{"formula": "P63/mmc Re(10-11) deposited on F-43m ZnS(110)", "xc": "r2SCAN+rVV10", "remark": "this method failed a lab check: work of separation", "separation work [J m-2]": 2.35}
{"formula": "R32 Ni3Se2(10-11) deposited on C2/m Al2O3(100)", "xc": "r2SCAN+rVV10", "remark": "this method failed a lab check: work of separation", "separation work [J m-2]": 0.39}
{"formula": "Sr-terminated orthorhombic perovskite-structured SrSnO3(010)/Pt3Sn(111) interface", "xc": "r2SCAN+rVV10", "remark": "this method failed a lab check: a work of adhesion's change between two substrates", "ideal work of separation (W_sep) [J m-2]": 1.16, "work of adhesion (lesser of the work of separation and twice the metal surface energy) [J m-2]": 1.16, "equilibrium contact angle [deg]": 109}
{"formula": "F-43m CdS(110) deposited on Fm-3m Xe(110)", "xc": "r2SCAN+rVV10", "separation work [J m-2]": 0.23, "shortest interatomic distance across the interface [Å]": 3.46, "interface dipole potential [eV]": 0.53}
{"formula": "I-42d AgAlSe2(101) on I4/mmm Bi2O2Se(112)", "xc": "r2SCAN+rVV10", "separation work [J m-2]": 0.60, "shortest interatomic distance across the interface [Å]": 2.37, "interface dipole potential [eV]": 0.96}
{"formula": "P63/mmc MoS2(0001) deposited on R-3 Ba2BiSbO6(0001)", "xc": "r2SCAN+rVV10", "separation work [J m-2]": 0.30, "shortest interatomic distance across the interface [Å]": 3.20, "interface dipole potential [eV]": 0.90}
{"formula": "Pm-3m K3OI(110) deposited on C2/c Ta2O5(100)", "xc": "r2SCAN+rVV10", "separation work [J m-2]": 1.22, "shortest interatomic distance across the interface [Å]": 1.80, "interface dipole potential [eV]": -3.74}
{"formula": "Pnma Ni2Si(001) on Fm-3m LaBi(100)", "xc": "r2SCAN+rVV10", "separation work [J m-2]": 1.77, "shortest interatomic distance across the interface [Å]": 2.60, "ΔΦ (film relative to the substrate) [eV]": 0.80}